Simulation summary

Compound; Space group; Functional; Remark; Formation energy [eV per atom]
TiPtSi2; Pmn21; WC; doubtful: it includes the strain energy of another functional's geometry; -0.66
InGa2AlAs3N; Cm; LDA; doubtful: it includes the strain energy of another functional's geometry; -0.32
TiMoN; I-4m2; PBE; -; -0.82
MnTiSb₂; P-3m1; MACE-MPA-0 (machine-learned potential); -; -0.26